Relaxed structures from a DFT study of Ge on W's site at the ⟨100⟩ edge dislocation in W (Im-3m)

They can include metastable forms and reference structures, such as a clean host or a free molecule. Learned potentials proposed many of the starting structures, and made any amorphous part.

The defect in the dipole's cell (GeW587), relaxed in PBEsol with the first 376 atoms held:
588
Lattice="33.445 0 0 0.0809 31.2054 2.2307 0 0 8.9226" pbc="T T T"
W 2.45 0.112 2.232
W 5.795 0.27 2.232
W 12.425 0.322 2.232
W 9.115 0.389 2.233
W 0.664 2.185 2.232
W 3.999 2.333 2.232
W 14.274 2.309 2.232
W 7.396 2.539 2.232
W 10.779 2.627 2.232
W 19.402 4.161 2.232
W 29.096 4.163 2.231
W 16.137 4.323 2.232
W 32.348 4.284 2.231
W 2.171 4.414 2.232
W 12.809 4.541 2.233
W 5.481 4.56 2.232
W 8.957 4.834 2.232
W 21.084 6.326 2.231
W 24.266 6.288 2.231
W 27.449 6.329 2.231
W 17.896 6.437 2.232
W 30.641 6.422 2.231
W 0.392 6.541 2.232
W 14.69 6.59 2.232
W 3.595 6.667 2.232
W 11.393 6.681 2.233
W 6.807 6.814 2.232
W 22.718 8.534 2.231
W 25.854 8.534 2.232
W 19.59 8.608 2.232
W 28.993 8.598 2.231
W 16.487 8.743 2.232
W 32.126 8.707 2.232
W 1.792 8.837 2.232
W 13.454 8.913 2.232
W 4.85 8.987 2.232
W 7.802 9.185 2.233
W 10.563 9.183 2.232
W 21.205 10.814 2.231
W 24.3 10.77 2.231
W 27.401 10.803 2.231
W 18.135 10.932 2.232
W 30.495 10.9 2.231
W 0.12 11.032 2.232
W 15.109 11.109 2.232
W 3.159 11.185 2.232
W 12.132 11.34 2.232
W 6.156 11.366 2.233
W 9.147 11.52 2.232
W 22.769 13.034 2.231
W 25.846 13.027 2.231
W 19.71 13.134 2.232
W 28.918 13.105 2.231
W 31.969 13.237 2.232
W 16.683 13.304 2.232
W 1.557 13.392 2.232
W 13.679 13.516 2.232
W 4.576 13.559 2.232
W 7.603 13.698 2.233
W 10.657 13.694 2.232
W 30.408 15.446 2.232
W 18.22 15.505 2.232
W 33.437 15.603 2.232
W 15.21 15.702 2.232
W 3.022 15.76 2.233
W 6.063 15.893 2.233
W 9.124 15.944 2.233
W 12.184 15.875 2.233
W 1.46 17.969 2.232
W 4.512 18.101 2.233
W 13.72 18.072 2.232
W 7.584 18.179 2.233
W 10.661 18.172 2.233
W 2.935 20.306 2.233
W 6.028 20.403 2.233
W 9.13 20.437 2.233
W 12.224 20.392 2.233
W 4.436 22.608 2.233
W 7.576 22.673 2.232
W 10.712 22.672 2.233
W 2.789 24.784 2.233
W 5.981 24.877 2.233
W 9.164 24.918 2.233
W 12.345 24.88 2.233
W 4.334 27.044 2.233
W 7.571 27.131 2.233
W 10.794 27.138 2.233
W 2.628 29.161 2.232
W 5.926 29.295 2.233
W 12.462 29.318 2.232
W 9.198 29.371 2.233
W 0.782 0.036 4.463
W 4.119 0.189 4.463
W 14.101 0.205 4.463
W 7.46 0.346 4.463
W 10.766 0.388 4.463
W 32.454 2.115 4.462
W 15.971 2.182 4.463
W 2.324 2.257 4.463
W 5.684 2.424 4.463
W 12.457 2.529 4.462
W 9.075 2.605 4.463
W 21.022 4.102 4.462
W 27.475 4.113 4.462
W 17.77 4.238 4.462
W 30.719 4.221 4.462
W 0.532 4.348 4.462
W 14.488 4.428 4.463
W 3.808 4.481 4.462
W 7.179 4.674 4.463
W 10.594 4.912 4.462
W 22.674 6.297 4.462
W 25.855 6.3 4.462
W 19.489 6.374 4.462
W 29.042 6.37 4.462
W 16.29 6.512 4.463
W 32.237 6.48 4.462
W 1.988 6.603 4.462
W 5.187 6.731 4.463
W 13.061 6.655 4.463
W 8.479 6.904 4.462
W 24.284 8.525 4.462
W 21.151 8.563 4.462
W 27.423 8.559 4.462
W 30.56 8.65 4.462
W 18.032 8.67 4.462
W 0.24 8.77 4.463
W 14.951 8.826 4.463
W 3.329 8.908 4.463
W 11.968 9.009 4.462
W 6.335 9.067 4.464
W 9.197 9.36 4.463
W 22.75 10.782 4.462
W 25.85 10.777 4.462
W 28.95 10.845 4.462
W 19.666 10.865 4.462
W 16.614 11.014 4.463
W 32.033 10.962 4.462
W 1.644 11.107 4.463
W 13.614 11.212 4.463
W 4.661 11.273 4.463
W 7.637 11.475 4.463
W 10.658 11.481 4.463
W 24.307 13.019 4.462
W 21.236 13.073 4.462
W 27.384 13.057 4.462
W 18.192 13.211 4.462
W 30.446 13.166 4.462
W 0.043 13.313 4.463
W 15.179 13.408 4.463
W 3.068 13.475 4.463
W 6.085 13.639 4.463
W 12.176 13.619 4.463
W 9.13 13.722 4.463
W 31.923 15.524 4.463
W 16.715 15.603 4.463
W 1.507 15.683 4.463
W 4.54 15.831 4.463
W 13.7 15.797 4.463
W 7.59 15.933 4.464
W 10.656 15.926 4.463
W 33.387 17.894 4.463
W 2.984 18.04 4.463
W 15.238 17.995 4.463
W 12.194 18.133 4.463
W 6.046 18.15 4.464
W 9.123 18.187 4.464
W 1.396 20.244 4.463
W 13.764 20.341 4.463
W 4.48 20.361 4.463
W 7.579 20.429 4.463
W 10.68 20.424 4.464
W 2.869 22.557 4.463
W 6.007 22.647 4.463
W 12.279 22.643 4.463
W 9.146 22.681 4.463
W 4.387 24.836 4.464
W 7.574 24.906 4.463
W 10.756 24.91 4.463
W 2.711 26.986 4.463
W 5.955 27.093 4.463
W 9.185 27.148 4.463
W 12.408 27.104 4.463
W 0.975 29.091 4.463
W 4.28 29.231 4.463
W 14.113 29.237 4.463
W 7.566 29.345 4.463
W 10.829 29.363 4.463
W 2.45 0.112 6.693
W 5.795 0.27 6.694
W 12.425 0.322 6.694
W 9.115 0.389 6.694
W 0.664 2.185 6.693
W 3.999 2.333 6.693
W 14.274 2.309 6.694
W 7.396 2.539 6.694
W 10.779 2.627 6.694
W 19.402 4.161 6.693
W 29.096 4.163 6.693
W 16.137 4.323 6.693
W 32.348 4.284 6.693
W 2.171 4.414 6.693
W 12.809 4.541 6.694
W 5.481 4.56 6.694
W 8.957 4.834 6.694
W 21.084 6.326 6.693
W 24.266 6.288 6.693
W 27.449 6.329 6.693
W 17.896 6.437 6.693
W 30.641 6.422 6.693
W 0.392 6.541 6.693
W 14.69 6.59 6.693
W 3.595 6.667 6.693
W 11.393 6.681 6.694
W 6.807 6.814 6.693
W 22.718 8.534 6.693
W 25.854 8.534 6.693
W 19.59 8.608 6.693
W 28.993 8.598 6.693
W 16.487 8.743 6.693
W 32.126 8.707 6.693
W 1.792 8.837 6.693
W 13.454 8.913 6.693
W 4.85 8.987 6.694
W 7.802 9.185 6.694
W 10.563 9.183 6.694
W 21.205 10.814 6.693
W 24.3 10.77 6.692
W 27.401 10.803 6.693
W 18.135 10.932 6.693
W 30.495 10.9 6.693
W 0.12 11.032 6.693
W 15.109 11.109 6.693
W 3.159 11.185 6.693
W 12.132 11.34 6.693
W 6.156 11.366 6.694
W 9.147 11.52 6.694
W 22.769 13.034 6.693
W 25.846 13.027 6.693
W 19.71 13.134 6.693
W 28.918 13.105 6.693
W 31.969 13.237 6.693
W 16.683 13.304 6.693
W 1.557 13.392 6.693
W 13.679 13.516 6.694
W 4.576 13.559 6.694
W 7.603 13.698 6.694
W 10.657 13.694 6.694
W 30.408 15.446 6.693
W 18.22 15.505 6.693
W 33.437 15.603 6.694
W 15.21 15.702 6.693
W 3.022 15.76 6.694
W 6.063 15.893 6.694
W 9.124 15.944 6.694
W 12.184 15.875 6.694
W 1.46 17.969 6.694
W 4.512 18.101 6.694
W 13.72 18.072 6.694
W 7.584 18.179 6.694
W 10.661 18.172 6.694
W 2.935 20.306 6.694
W 6.028 20.403 6.694
W 9.13 20.437 6.694
W 12.224 20.392 6.694
W 4.436 22.608 6.694
W 7.576 22.673 6.694
W 10.712 22.672 6.694
W 2.789 24.784 6.694
W 5.981 24.877 6.694
W 9.164 24.918 6.694
W 12.345 24.88 6.694
W 4.334 27.044 6.694
W 7.571 27.131 6.694
W 10.794 27.138 6.694
W 2.628 29.161 6.694
W 5.926 29.295 6.694
W 12.462 29.318 6.694
W 9.198 29.371 6.694
W 0.782 0.036 8.924
W 4.119 0.189 8.924
W 14.101 0.205 8.925
W 7.46 0.346 8.925
W 10.766 0.388 8.925
W 32.454 2.115 8.924
W 15.971 2.182 8.924
W 2.324 2.257 8.924
W 5.684 2.424 8.925
W 12.457 2.529 8.924
W 9.075 2.605 8.925
W 21.022 4.102 8.924
W 27.475 4.113 8.924
W 17.77 4.238 8.924
W 30.719 4.221 8.924
W 0.532 4.348 8.924
W 14.488 4.428 8.925
W 3.808 4.481 8.924
W 7.179 4.674 8.924
W 10.594 4.912 8.924
W 22.674 6.297 8.924
W 25.855 6.3 8.924
W 19.489 6.374 8.924
W 29.042 6.37 8.923
W 16.29 6.512 8.924
W 32.237 6.48 8.924
W 1.988 6.603 8.924
W 5.187 6.731 8.925
W 13.061 6.655 8.925
W 8.479 6.904 8.924
W 24.284 8.525 8.924
W 21.151 8.563 8.924
W 27.423 8.559 8.924
W 30.56 8.65 8.924
W 18.032 8.67 8.924
W 0.24 8.77 8.924
W 14.951 8.826 8.924
W 3.329 8.908 8.924
W 11.968 9.009 8.924
W 6.335 9.067 8.925
W 9.196 9.36 8.925
W 22.75 10.782 8.924
W 25.85 10.777 8.924
W 28.95 10.845 8.924
W 19.666 10.865 8.924
W 16.614 11.014 8.925
W 32.033 10.962 8.924
W 1.644 11.107 8.925
W 13.614 11.212 8.924
W 4.661 11.273 8.925
W 7.637 11.475 8.925
W 10.658 11.481 8.925
W 24.307 13.019 8.924
W 21.236 13.073 8.924
W 27.384 13.057 8.924
W 18.192 13.211 8.924
W 30.446 13.166 8.924
W 0.043 13.313 8.925
W 15.179 13.408 8.924
W 3.068 13.475 8.924
W 6.085 13.639 8.925
W 12.176 13.619 8.925
W 9.13 13.722 8.925
W 31.923 15.524 8.924
W 16.715 15.603 8.924
W 1.507 15.683 8.924
W 4.54 15.831 8.924
W 13.7 15.797 8.924
W 7.59 15.933 8.924
W 10.656 15.926 8.924
W 33.387 17.894 8.923
W 2.984 18.04 8.924
W 15.238 17.995 8.924
W 12.194 18.133 8.924
W 6.046 18.15 8.924
W 9.123 18.187 8.924
W 1.396 20.244 8.924
W 13.764 20.341 8.924
W 4.48 20.361 8.924
W 7.579 20.429 8.924
W 10.68 20.424 8.924
W 2.869 22.557 8.924
W 6.007 22.647 8.924
W 12.279 22.643 8.924
W 9.146 22.681 8.924
W 4.387 24.836 8.924
W 7.574 24.906 8.924
W 10.756 24.91 8.924
W 2.711 26.986 8.924
W 5.955 27.093 8.924
W 9.185 27.148 8.924
W 12.408 27.104 8.924
W 0.975 29.091 8.924
W 4.28 29.231 8.924
W 14.113 29.237 8.924
W 7.566 29.345 8.924
W 10.829 29.363 8.924
W 15.821 0.062 2.232
W 24.236 1.843 2.231
W 20.966 1.904 2.232
W 27.504 1.906 2.231
W 30.798 2.041 2.232
W 17.652 2.072 2.232
W 22.638 4.072 2.232
W 25.862 4.076 2.232
W 21.248 15.333 2.23
W 24.307 15.263 2.231
W 27.367 15.313 2.229
W 22.778 17.517 2.229
W 25.828 17.509 2.23
W 28.856 17.643 2.23
W 19.754 17.688 2.23
W 31.874 17.813 2.232
W 16.748 17.901 2.232
W 24.294 19.696 2.222
W 27.284 19.829 2.232
W 21.303 19.853 2.227
W 30.276 20.017 2.231
W 18.323 20.092 2.232
W 33.311 20.175 2.232
W 15.295 20.274 2.232
W 22.881 21.982 2.225
W 28.593 22.217 2.232
W 19.984 22.28 2.233
W 31.641 22.369 2.233
W 1.304 22.5 2.233
W 16.945 22.461 2.232
W 13.841 22.599 2.233
W 22.014 24.434 2.24
W 26.603 24.386 2.207
W 29.836 24.537 2.231
W 18.745 24.611 2.232
W 33.036 24.667 2.234
W 15.54 24.77 2.232
W 24.309 26.382 2.238
W 20.667 26.644 2.243
W 27.929 26.621 2.23
W 31.25 26.79 2.232
W 1.079 26.924 2.232
W 17.313 26.881 2.232
W 14.033 27.046 2.232
W 22.621 28.635 2.241
W 25.993 28.641 2.224
W 19.176 28.9 2.234
W 29.411 28.86 2.232
W 32.758 29.019 2.232
W 15.779 29.135 2.233
W 24.31 30.828 2.232
W 20.992 30.919 2.234
W 27.621 30.919 2.229
W 17.607 31.144 2.232
W 30.97 31.088 2.232
W 25.669 21.986 2.251
W 22.604 1.855 4.463
W 25.867 1.858 4.462
W 19.312 1.979 4.46
W 29.147 1.969 4.462
W 24.249 4.062 4.462
W 22.774 15.28 4.462
W 25.84 15.272 4.462
W 19.731 15.408 4.462
W 28.89 15.372 4.462
W 24.303 17.485 4.462
W 21.257 17.582 4.462
W 27.348 17.56 4.462
W 30.364 17.728 4.462
W 18.252 17.796 4.462
W 22.785 19.714 4.462
W 25.797 19.719 4.462
W 28.774 19.926 4.462
W 19.821 19.982 4.463
W 31.788 20.1 4.462
W 16.816 20.19 4.463
W 24.236 21.862 4.462
W 27.097 22.118 4.461
W 21.466 22.154 4.463
W 30.097 22.297 4.462
W 18.481 22.372 4.463
W 33.188 22.438 4.463
W 15.4 22.537 4.463
W 24.92 24.329 4.463
W 20.379 24.514 4.462
W 28.19 24.466 4.462
W 31.428 24.603 4.463
W 1.188 24.728 4.463
W 17.15 24.694 4.463
W 13.943 24.834 4.463
W 22.673 26.395 4.462
W 26.205 26.54 4.462
W 29.595 26.714 4.462
W 18.98 26.772 4.462
W 32.89 26.859 4.463
W 15.67 26.968 4.463
W 24.319 28.608 4.462
W 20.937 28.728 4.463
W 27.723 28.768 4.463
W 31.091 28.942 4.462
W 17.47 29.022 4.462
W 22.656 30.849 4.462
W 25.964 30.852 4.462
W 19.316 31.02 4.462
W 29.299 31.007 4.462
W 32.641 31.167 4.462
W 15.82 0.062 6.694
W 24.237 1.842 6.693
W 20.966 1.904 6.693
W 27.503 1.905 6.693
W 30.797 2.039 6.693
W 17.651 2.074 6.693
W 22.638 4.073 6.693
W 25.862 4.075 6.693
W 21.248 15.333 6.694
W 24.307 15.263 6.693
W 27.367 15.313 6.694
W 22.778 17.517 6.695
W 25.828 17.508 6.694
W 28.856 17.643 6.694
W 19.754 17.688 6.694
W 31.874 17.813 6.693
W 16.748 17.901 6.693
W 24.294 19.696 6.701
W 27.284 19.829 6.691
W 21.303 19.853 6.698
W 30.276 20.017 6.693
W 18.323 20.092 6.694
W 33.311 20.175 6.693
W 15.295 20.274 6.693
W 22.879 21.981 6.699
W 25.668 21.988 6.671
W 28.593 22.216 6.692
W 19.984 22.28 6.693
W 31.641 22.368 6.692
W 1.304 22.501 6.693
W 16.945 22.461 6.693
W 13.841 22.599 6.693
W 22.014 24.435 6.683
W 26.604 24.387 6.715
W 29.836 24.537 6.693
W 18.745 24.611 6.695
W 33.035 24.667 6.691
W 15.54 24.77 6.693
W 24.307 26.381 6.688
W 20.666 26.645 6.681
W 27.931 26.621 6.694
W 31.25 26.79 6.693
W 1.079 26.924 6.693
W 17.313 26.881 6.693
W 14.033 27.046 6.694
W 22.621 28.635 6.684
W 25.992 28.641 6.7
W 19.175 28.901 6.691
W 29.412 28.86 6.693
W 32.758 29.019 6.693
W 15.779 29.135 6.693
W 24.31 30.828 6.692
W 20.993 30.919 6.69
W 27.621 30.919 6.695
W 17.606 31.144 6.692
W 30.97 31.088 6.693
W 22.603 1.856 8.923
W 25.867 1.858 8.923
W 19.312 1.979 8.925
W 29.146 1.969 8.924
W 24.249 4.062 8.923
W 22.775 15.285 8.924
W 25.84 15.276 8.923
W 19.732 15.411 8.923
W 28.89 15.373 8.923
W 24.303 17.494 8.923
W 21.264 17.598 8.923
W 27.343 17.573 8.923
W 30.363 17.73 8.924
W 18.252 17.797 8.924
W 22.809 19.77 8.924
W 25.783 19.758 8.923
W 28.772 19.932 8.923
W 19.822 19.987 8.924
W 31.788 20.098 8.924
W 16.816 20.191 8.924
W 24.298 22.096 8.923
W 27.114 22.116 8.922
W 21.474 22.155 8.924
W 30.113 22.291 8.923
W 18.478 22.372 8.924
W 33.192 22.438 8.924
W 15.399 22.538 8.924
W 20.357 24.508 8.924
W 28.254 24.455 8.923
Ge 24.287 24.622 8.931
W 31.437 24.601 8.924
W 1.191 24.728 8.924
W 17.149 24.695 8.924
W 13.943 24.835 8.924
W 22.42 26.508 8.924
W 26.211 26.475 8.923
W 29.603 26.718 8.924
W 18.988 26.777 8.924
W 32.89 26.858 8.924
W 15.672 26.968 8.924
W 24.304 28.606 8.924
W 20.898 28.766 8.924
W 27.707 28.75 8.923
W 31.091 28.945 8.924
W 17.472 29.023 8.924
W 22.656 30.848 8.923
W 25.961 30.849 8.923
W 19.307 31.029 8.924
W 29.294 31.004 8.924
W 32.64 31.166 8.924
